Computed values

Co$_2$AlNi [#47] by PBE -> E$_f$ -0.2 eV per atom
α-NiS [P63/mmc] by SevenNet-l3i5 (machine-learned potential) -> E$_f$ -0.3 eV per atom; vs experiment: formation enthalpy -92.8 kJ/mol (NiAs type, 298 K)
Cr$_3$TlTe$_3$ [#176] by PBEsol -> E$_f$ -0.2 eV per atom
AgAu$_4$Al [#187] by PET-OMat-S (machine-learned potential) -> E$_f$ -0.1 eV per atom
CrNbO$_4$ (chromium niobate) [#63] by PBEsol (remark: not the ground state) -> E$_f$ -2.3 eV per atom
Pb$_3$Sn$_2$ZnS$_6$ [#99] by PBEsol -> E$_f$ -0.5 eV per atom
Ho2Pr2Ni13B4 [Cmmm] by PBE -> E$_f$ -0.3 eV per atom
Bi$_3$Ge [#8] by AM05 -> E$_f$ 0.1 eV per atom
InGa$_5$As$_3$P$_3$ [#156] by WC -> E$_f$ -0.3 eV per atom
zinc-blende GaP [F-43m] by RPBE+D3 -> E$_f$ -0.4 eV per atom; vs experiment: formation enthalpy -24.4 kcal/mol (sphalerite, 298 K, dissociation pressure)
Au4Ge3 [R-3m] by PBE+D3 (remark: doubtful: it relaxed to a cell whose proportions differ from the given one's by over 8%) -> E$_f$ 0.1 eV per atom
PtAg [#123] by PET-OMAD-S (machine-learned potential) -> E$_f$ 0.1 eV per atom
RbKCrF$_5$ [#12] by PBE+U -> E$_f$ -3.1 eV per atom
Gd$_2$PdGa$_8$Al$_4$ [#125] by PBE+U -> E$_f$ -0.4 eV per atom
Ag$_3$CuAu$_2$Sn$_2$ [#6] by PET-OMat-S (machine-learned potential) -> E$_f$ 0.0 eV per atom
CrMoO$_6$ [#11] by PBE (remark: doubtful: it includes the strain energy of another functional's geometry) -> E$_f$ -1.7 eV per atom